Simulation summary

Na6(SO4)2ClF [Fm-3m, #225], 300 K / r2SCAN / percentage of the inverse lifetime of heat-carrying phonons due to four-phonon collisions 18 / tunnelling contribution as a percentage of thermal conductivity 18
K2Be(C2O4)2 [Pnma, #62], 300 K / r2SCAN / percentage of the inverse lifetime of heat-carrying phonons due to four-phonon collisions 9 / tunnelling contribution as a percentage of thermal conductivity 28
Na4Ga3Ge3O12(BH4) [P-43n, #218], 300 K / r2SCAN / percentage of the inverse lifetime of heat-carrying phonons due to four-phonon collisions 9 / tunnelling contribution as a percentage of thermal conductivity 13
K2CaSi2O5(CO3) [P6322, #182], 300 K / r2SCAN / percentage of the inverse lifetime of heat-carrying phonons due to four-phonon collisions 18 / tunnelling contribution as a percentage of thermal conductivity 21
K2SrP2O6 [C2/m], at 300 K / r2SCAN / percentage of the inverse lifetime of heat-carrying phonons due to four-phonon collisions 23 / tunnelling contribution as a percentage of thermal conductivity 14
KAgP2O6 [P21/c, #14], 300 K / r2SCAN / percentage of the inverse lifetime of heat-carrying phonons due to four-phonon collisions 10 / tunnelling contribution as a percentage of thermal conductivity 37
CuSeO4 [P-1, #2], 300 K / r2SCAN / percentage of the inverse lifetime of heat-carrying phonons due to four-phonon collisions 14 / tunnelling contribution as a percentage of thermal conductivity 8
BaSeO4 [I41/a, #88], 300 K / r2SCAN / percentage of the inverse lifetime of heat-carrying phonons due to four-phonon collisions 13 / tunnelling contribution as a percentage of thermal conductivity 16
YO(NO3) [Pcca, #54], 300 K / r2SCAN+rVV10 / percentage of the inverse lifetime of heat-carrying phonons due to four-phonon collisions 10 / tunnelling contribution as a percentage of thermal conductivity 10
KBaPO4 [Pnma, #62], 300 K / r2SCAN / percentage of the inverse lifetime of heat-carrying phonons due to four-phonon collisions 11 / tunnelling contribution as a percentage of thermal conductivity 21
TlNdMo2O8 [P4/nnc, #126], 300 K / r2SCAN / percentage of the inverse lifetime of heat-carrying phonons due to four-phonon collisions 15
BaH2SiP4O14 [P-1, #2], 600 K / r2SCAN / percentage of the inverse lifetime of heat-carrying phonons due to four-phonon collisions 17 / tunnelling contribution as a percentage of thermal conductivity 32
C2H6N4O4PRb [Fdd2, #43], 300 K / r2SCAN+rVV10 / percentage of the inverse lifetime of heat-carrying phonons due to four-phonon collisions 10 / tunnelling contribution as a percentage of thermal conductivity 31
Li2C2 [Immm, #71], 300 K / r2SCAN / percentage of the inverse lifetime of heat-carrying phonons due to four-phonon collisions 19 / tunnelling contribution as a percentage of thermal conductivity 3
lizardite (Mg3Si2O5(OH)4) [P31m, #157], 300 K / r2SCAN+rVV10 / percentage of the inverse lifetime of heat-carrying phonons due to four-phonon collisions 6 / tunnelling contribution as a percentage of thermal conductivity 5
Sc2(SeO3)3 [P63/m, #176], 300 K / r2SCAN / percentage of the inverse lifetime of heat-carrying phonons due to four-phonon collisions 16 / tunnelling contribution as a percentage of thermal conductivity 19
Co2(OH)3Br [C2/m], at 300 K / r2SCAN+U / percentage of the inverse lifetime of heat-carrying phonons due to four-phonon collisions 10 / tunnelling contribution as a percentage of thermal conductivity 6
AlTa3(PO4)6 [R3, #146], 300 K / r2SCAN / percentage of the inverse lifetime of heat-carrying phonons due to four-phonon collisions 12 / tunnelling contribution as a percentage of thermal conductivity 34
BaPd(PO4)2 [C2/m, #12], 300 K / r2SCAN / percentage of the inverse lifetime of heat-carrying phonons due to four-phonon collisions 11 / tunnelling contribution as a percentage of thermal conductivity 9
BaSnV2O8 [P-3, #147], 300 K / r2SCAN / percentage of the inverse lifetime of heat-carrying phonons due to four-phonon collisions 23